Simulation summary

HISS run on a-In-Ga-Zn-O (In:Ga:Zn = 1:3:2) containing an O_i defect, at a site where it rests at charge 0 as a peroxide ion, with O bonded to Zn at 1.98 Å, Zn at 2.07 Å, and O bonded to Ga at 1.85 Å, Ga at 2.13 Å, Fermi level at the conduction band minimum, against ½O2 (remark: a learned potential made the glass; not checked against measurements, and a related check on crystals missed; one site in one model) finished: formation energy in charge state 0 = 0.86 eV
a collision-limit estimate on PBE0-D3(BJ) run on gas-phase reaction S(OtBu)2 → S(OtBu) + OtBu (remark: not checked against measurements) finished: log10 k∞ (s⁻¹), upper bound, 200 °C = -7.7, log10 k∞ (s⁻¹), upper bound, 300 °C = -2.7, log10 k∞ (s⁻¹), upper bound, 400 °C = 0.7
unimolecular rate theory on PBE0-D3(BJ) run on gaseous AlH2(EtCp), 10 Pa in 100 Pa of N2 (remark: the same calculation in ωB97M-V missed its lab check on main-group rates) finished: decadic logarithm of the maximum total rate coefficient for single-step unimolecular decomposition in s⁻¹ at 100 °C = -13.9, decadic logarithm of the maximum total rate coefficient for single-step unimolecular decomposition in s⁻¹ at 200 °C = -8.2, decadic logarithm of the maximum total rate coefficient for single-step unimolecular decomposition in s⁻¹ at 300 °C = -4.4, decadic logarithm of the maximum total rate coefficient for single-step unimolecular decomposition in s⁻¹ at 400 °C = -1.8, lower bound on the temperature at which the total one-step unimolecular decomposition rate reaches 0.01 s⁻¹ = 390 °C
ωB97M-V/SMD//B3LYP-D4 with no outer waters run on [Co(C6H5O7)(H2O)3]⁻(aq), octahedral, quartet, ligand bound by 1 alcohol OH and 2 carboxyl O, protonated at coordinated alcohol O; ligand, in any protonation state: citrate finished: IAO charge on Co = 1.41 e, intrinsic atomic orbital charge on the citrate ligand = -2.66 e, average net charge per water ligand from IAO population analysis = 0.08 e, max q_IAO(H) = 0.433 e, integrated spin density on Co = 2.78
r2SCAN run on N_O in amorphous In-Ga-Zn-O (In:Ga:Zn = 5:1:6), O position with first-shell Zn at 2.02, 2.03 Å and In at 2.17, 2.19 Å in the undefected host, EF at the CB minimum, (1/2)N2 and (1/2)O2 as energy references (remark: a learned potential made the glass; not checked against measurements, and a related check on crystals missed; one site in one model; in a larger cell the conduction band may take its electrons) finished: formation energy in charge state -1 = 4.56 eV
r2SCAN-D4//PBE0-D3(BJ) run on the gas-phase reaction Ti(NMe2)3(OSiMe3) → Ti(NMe2)3 + OSiMe3 (remark: not checked against measurements) finished: bond dissociation enthalpy, ΔH_298 = 515.0 kJ mol⁻¹
HISS run on a-HfO2/a-InGaZnO4 interface with a nearby oxygen vacancy, site in the amorphous HfO2 film, 4.4 Å off interface 2, CN = 3 (Hf), electron chemical potential at the a-InGaZnO4 VBM, with respect to O2 molecules (remark: one site in one model; not converged with the cell's size; a lower structure may be missing; not checked against measurements) finished: defect formation energy in charge state +2 = -2.97 eV
LDA run on Ruddlesden-Popper Sr2TiO4 supercell (4 f.u.) containing 2 La on the Sr sublattice and 2 Al on the Ti sublattice, lowest arrangement found, stress-free, space group Pmma, the ideal Ruddlesden-Popper cell's axes a ≤ b (remark: not checked against measurements) finished: lattice constant a = 3.761 Å, b lattice parameter = 3.761 Å, c-axis length = 12.442 Å, cell volume divided by the number of formula units = 88.00 Å3, avg. ∠M–X–M (X = anion linking MX₆ octahedra) = 173.1 deg, largest cell-angle deviation Δθ_max from 90° = 0.1 deg
RPBE//r2SCAN+rVV10 run on F-substituted, initially bare wurtzite ZnO(10-10) (8.9 O nm⁻² removed, 2 F added per O removed), A = 1.34 nm² per surface cell finished: ΔV_vac relative to the unmodified surface, referenced to the bulk-like potential in the slab interior = 1.72 eV
B2GP-PLYP-D3(BJ)//ωB97X-D3(BJ) run on gas-phase electron-impact dissociative ionization SiCl2Br2 + e⁻ → Br⁺ + SiCl2Br + 2e⁻ (remark: not checked against measurements) finished: thermochemical threshold Eth(0 K) = 15.48 eV
optB88-vdW//rev-vdW-DF2 run on adsorbed BHI2 on Mo(321) (remark: the same calculation in rev-vdW-DF2 missed its lab check on binding energies; some starts fell apart, so it may be short-lived) finished: adsorption free energy in the harmonic approximation at 200 °C and 10 Pa = -0.13 eV, adsorption free energy in the harmonic approximation at 300 °C and 10 Pa = 0.13 eV, adsorption free energy in the harmonic approximation at 400 °C and 10 Pa = 0.38 eV
HSE06 ΔSCF on r2SCAN+rVV10 geometries run on clean (100) surface of MgO, C atom (bonded to 2 C and N) of intact adsorbed aniline, adsorbate coverage of 0.71 per nm² (remark: not checked against measurements) finished: C 1s BE shift from C bonded to N and 2 C in aniline vapor = -0.31 eV
RPBE on rescaled rev-vdW-DF2 geometries run on single Ge-for-Ir substitution 0.8 Å under the terminating Si plane of IrSi(011), germanium atom shifts off its nominal site on relaxing, crystal axes b < a < c (remark: the same calculation in rev-vdW-DF2 missed its lab check on pure metals; metastable, as the impurity lies lower away from the site; reference state: a whole plane shifted sideways, so it may depend on the slab's size) finished: segregation energy relative to the equivalent site 3.5 Å below the surface (negative if this site is favored) = -0.99 eV
RPBE//r2SCAN+rVV10 run on (11-20) face of alpha-AlF3, reaction AlH* + F* + SiH4(g) → AlH2* + SiH3F(g) at a top Al atom (originally bonded to 5 F), A = 1.39 nm² per surface cell (remark: not checked against measurements) finished: energy of reaction for ligand uptake = 0.89 eV
a collision-limit estimate on PBE0-D3(BJ) run on gas-phase reaction Y(tBu)3 → Y(tBu)2 + tBu (remark: not checked against measurements) finished: log10 k∞ (s⁻¹), upper bound, 200 °C = -4.3, log10 k∞ (s⁻¹), upper bound, 300 °C = 0.0, log10 k∞ (s⁻¹), upper bound, 400 °C = 3.1
HSE06 on r2SCAN geometries run on amorphous Ga-Zn oxide (Ga:Zn = 1:5), O atom (bonded to 4 Zn; 3.33 Å from the defect) at interstitial H (charge -1; as H on metal; nearest metals Zn at 1.7 Å, Zn at 1.8 Å, Zn at 2.6 Å, Zn at 3.3 Å and Zn at 3.3 Å) (remark: such values missed their lab check; a learned potential made the glass; usually not the lowest form at this charge) finished: nuclear quadrupole coupling constant C_Q of ¹⁷O = 1.69 MHz
rev-vdW-DF2//r2SCAN+rVV10 run on Ru(0001) with a terrace Cl coverage of 6.0 nm⁻², etch step *RuCl + *Cl → RuCl2(g) (the Ru is an adatom, and takes Cl from the terrace), A = 1.01 nm² per surface cell (remark: not checked against measurements; its electronic state is in doubt) finished: ΔE_rxn (to adsorbed products) = 0.09 eV, reaction energy, final state the adsorbed product in its most stable form found = -0.45 eV
LDA run on Be-doped wurtzite Al0.67Sc0.33N with 12.5% cation substitution and compensating N vacancies on 4.17% of N sites, σ = 0, monodomain, single SQS configuration, Al26Sc16Be6N46 (remark: the same calculation in r2SCAN+rVV10 missed its lab check) finished: piezoelectric strain coefficient d33 = 41.8 pm/V, piezoelectric strain coefficient d31 = -14.2 pm/V, piezoelectric strain coefficient d15 = -1.7 pm/V, film piezoelectric modulus d33,f under substrate clamping, along c = 19.55 pm/V
ωB97M(2)//PBE0-D3(BJ) run on the gas-phase reaction Si(iPr)F3 → SiHF3 + propene (remark: not checked against measurements) finished: enthalpy of activation at 298 K (one step) = 355.6 kJ mol⁻¹
ωB97M-V//ωB97X-D3(BJ) run on the gas-phase dissociation Zn(Me-amd)⁺ → Zn⁺ + Me-amd, Me-amd: N,N'-dimethylacetamidinato (remark: not checked against measurements) finished: 0 K dissociation energy = 4.02 eV
ωB97M-V//ωB97X-D3(BJ) run on gaseous CoCl(CO), name: carbonylchlorocobalt (remark: not checked against measurements) finished: first vertical ionization energy = 9.24 eV, first adiabatic ionization energy = 8.76 eV
r2SCAN on r2SCAN+rVV10 geometries run on bare RuAl(110), surface Ru atom (bonded to 6 Al and 4 Ru, and to 2 C of the adsorbate; 0.2 Å above the adsorbate-free surface's top heavy atom) beside intact adsorbed NiCp2, coverage 1.00 per nm² (remark: partly dissociated, with a bond stretched by over 18%) finished: net Bader charge of the ruthenium atom in the ground state = -1.27 e, final-state Bader charge of Ru, including the core-hole charge = -1.20 e
optB88-vdW//rev-vdW-DF2 run on MoOCl3 on (110)-oriented tetragonal MoSi2 with a mixed Mo/Si terminating layer (remark: the same calculation in rev-vdW-DF2 missed its lab check) finished: adsorbate binding energy (negative = attractive) = -4.57 eV, formation energy (reference phases: Mo(s), HCl(g), H2O(g), H2(g)) = -5.33 eV
DD-RSH-CAM run on GaAl7N8 [Cm], interstitial H, an ordered alloy (remark: a lower state may be missing; this method missed its lab check) finished: maximum stable charge state = 1 e, lowest thermodynamically stable charge state = -1 e